Computed values

DFT-r2SCAN gives the (11-3) surface of calcium palladium silicide CaPd3Si2 in C2/m a work function φ of 4.20 eV.